DFT results

Crystal & Space group & System & Functional & Remark & Surface energy per unit area [J/m2] \\
\hline
ordered Sr0.8Ca0.2Te (110) surface & I4/mmm, tetragonal & 9.8 Å film & N12 & doubtful: it includes the strain energy of another functional's geometry & 0.26 \\